Calculated properties

HfSn2Se6 in C2/m, no. 12, free-standing 2D crystal, 2 layers by PBE+D3(BJ) => ionization potential 5.8 eV
lead(II) sulfide, thin film exposing the (110) face, about 8 Å thick, with Sn for the outermost Pb by rev-vdW-DF2 => ionization potential 5.2 eV
WSeTe, free-standing 2D crystal by HSE (remark: doubtful) => ionization potential 5.7 eV
B1 scandium nitride, (001) slab, 13.4 Å film by r²SCAN => ionization potential 3.7 eV
HfSnO4 in Cmmm, no. 65, (100) slab, 13.7 Å film by GGA-PBE => ionization potential 7.5 eV
zinc-blende aluminum nitride, (110) slab, 7.7 Å film by HSE06@PBE => ionization potential 6.4 eV; vs expt.: AlN (P63mc): ionisation energy 9.5 eV (air-exposed epitaxial film, unchanged after sputter and anneal, synchrotron ARUPS)
ZrSiC2 in P6_3mc, no. 186, (10-10) slab, 14.3 Å film by GGA-PBE => ionization potential 3.2 eV
HgCdSTe in P3m1, (11-20) surface, 4.4 Å film by SCAN => ionization potential 5.8 eV
MoSeTe in P3m1, no. 156, free-standing 2D crystal, 2 layers by MS2 (remark: doubtful) => ionization potential 5.7 eV
Ga2Al2SbAs3 in R3m, (11-20) surface, 8.3 Å film by r²SCAN => ionization potential 5.2 eV
hexagonal-diamond germanium in P6_3/mmc, no. 194, (10-10) slab, 3.5 Å film, hydrogen-capped by GGA-PBE => ionization potential 4.3 eV
2H-LiNbS2, (11-20) slab, 8.3 Å film by HSE => ionization potential 4.4 eV